| compound | symmetry | case | method | volume per atom [Å3/atom] |
|---|---|---|---|---|
| CN$_{2}$Ta$_{2}$W | No. 6 | +1.2% (010) biaxial strain | PET-MAD-S 1.6 (machine-learned potential) | 11.6 |